DFT results

Task: estimate the r2SCAN on r2SCAN+rVV10 geometries result for a slab model of the tetragonal HfO₂ (101) surface (P42/nmc, free-standing, 6 cation layers) (indexed on a 3.6 × 3.6 × 5.2 Å cell, with 2 H2O taken up on each face, doped with 2 Al for Hf and 1 O vacancy per 45 Å² cell, dopants in the outermost cation layer at the face with the lower vacuum level before doping) (remark: not checked against measurements; includes the doped film's leaving its phase).
Answer: solution energy (taking up corundum and giving off monoclinic HfO2) 0.003 eV per Al

Task: estimate the ωB97M-V/C-PCM//B3LYP-D4 result for the aqueous cleavage of the Si-O bond of Si(OH)3-OSi(OH)2F (a cluster model of SiO2) by acid hydrolysis with H3O⁺ (3 further explicit waters, etchant at 1 mol/L, associative path) (remark: this method missed its lab check; a structure keeps a stray imaginary mode; probably too high, as the hydronium must stay beside the bond).
Answer: Gibbs energy of the third transition state relative to the separated reactants (Si-O breaks and H transfer, 25 °C) 93.1 kJ/mol

Task: estimate the r²SCAN result for an O atom (bonded to 2 In and 1 Ga; 3.53 Å from the defect) at interstitial H (charge -1; as H on metal; nearest metals In at 1.8 Å, In at 2.0 Å, Ga at 3.1 Å, Ga at 3.5 Å and Ga at 3.7 Å) in amorphous indium gallium oxide with an atomic In:Ga ratio of 1:1 (remark: such values missed their lab check; a learned potential made the glass; usually not the lowest form at this charge).
Answer: quadrupole coupling C_Q of ¹⁷O 6.18 MHz and field-gradient asymmetry η 0.19

Task: estimate the rev-vdW-DF2 result for the reaction Ru(hfac)2(CO)2* → Ru(hfac)(CO)2* + hfac* on Ru(0001) precovered with 0.6 hfac per nm² (1.59 nm² cell, hfac: hexafluoroacetylacetonate) (remark: DFT didn't follow the whole path).
Answer: Ru-O distance in the transition state (breaking bond) 2.22 Å, magnitude of the transition state's imaginary frequency (rigid slab) 92 cm-1, net Bader charge on the adsorbate in the transition state -1.63 e and zero-point correction to the forward barrier -0.03 eV